Calculated properties

the aqueous cleavage of the Si-O bond of Si(OH)3-OSi(OSiH3)3 (a cluster model of SiO2) by water, 3 further explicit waters, in pure water, associative path / B3LYP-D4/C-PCM (remark: this method missed its lab check) / G(top) − G(bottom) at 25 °C for the two points that set the ωB97M-V barrier 80.8 kJ mol⁻¹
gaseous PMe2(NCO), name: (isocyanato)dimethylphosphine / binary-encounter-Bethe (BEB) theory on G0W0 levels//ωB97X-D3(BJ) (remark: not checked against measurements) / electron energy at the ionization cross section maximum 76 eV
amorphous ternary oxide containing gallium and zinc in a mole ratio of 1 to 1, nearest metal to an H on metal at interstitial H (charge -1) / r2SCAN meta-GGA (remark: such values missed their lab check; a learned potential made the glass; some sites include a lasting rearrangement of the glass; most sites probably have a lower form) / mean absolute ⁷¹Ga quadrupolar coupling constant C_Q over 9 sites where that atom is Ga 26.0 MHz / smallest magnitude of the ⁷¹Ga quadrupole coupling constant C_Q over 9 sites where the metal is Ga 13.2 MHz / maximum absolute ⁷¹Ga quadrupolar coupling constant C_Q among 9 sites where that atom is Ga 38.1 MHz / 1σ width of the distribution of ⁷¹Ga quadrupolar coupling magnitudes C_Q over 9 sites where that atom is gallium 9.8 MHz
wurtzite aluminum nitride, Mg on the Al site neighboring an Al vacancy, charge 0, spin 1, about Cs symmetry, nucleus: Al with 4 N at 1.83 to 1.89 Å, 1.89 Å from the atom with the most spin, mean of 2 alike / PBEsol on HSE06 geometries (remark: the ground state is unsure; may be spin-contaminated; the isotropic part lacks core polarization) / ²⁷Al isotropic hyperfine coupling constant -11.8 MHz / ²⁷Al dipolar hyperfine coupling b (A∥ = a_iso + 2b) 0.54 MHz
clean (110) surface of RuAl, surface Ru atom (bonded to 6 Al and 4 Ru, and to O of the adsorbate; level with the adsorbate-free surface's top heavy atom) beside intact adsorbed phenol, coverage 1.00 per nm² / RPBE ΔSCF on r²SCAN+rVV10 geometries (remark: its lab check passed, but had no case like this) / EB(Ru 3d5/2) − EB(substrate Ru 3d5/2) -0.08 eV
zinc-blende GaAs [F-43m], O on As's site next to a vacancy of As, net spin 1 μB at charge +1 and 0 μB at charge 0, in a metastable form at charge +1 / r2SCAN meta-GGA (remark: one charge is never the lowest (negative U); one vibration describes it poorly; from an extrapolated curve; such barriers missed their lab check, and real ones can be far lower) / classical hole capture barrier at charge 0 from the configuration coordinate diagram 0.05 eV / Marcus barrier for hole capture in charge state 0 0.01 eV
Si dangling bond back-bonded to two O atoms and one Si atom near the SiO2/Si0.75Ge0.25(110) interface (Si0.75Ge0.25 strained to Si), 1.4 Å into the amorphous SiO2 from interface 1, total charge 0, reaction: Si-H + NH3 → Si-NH2 + H2 / r2SCAN meta-GGA (remark: one path at one site in one model; an end point may not be fully relaxed; more than one step, with one saddle converged; not checked against measurements) / forward energy barrier 0.86 eV / reverse barrier 0.89 eV
hexagonal Ti (titanium) [P6_3/mmc], interstitial Cl, most stable site, Cl next to 6 Ti, Cl taken from Cl2 gas / PBEsol on rescaled r²SCAN geometries (remark: not checked against measurements) / dissolution energy neglecting zero-point vibrations -0.72 eV / impurity solution energy after r2SCAN zero-point correction -0.67 eV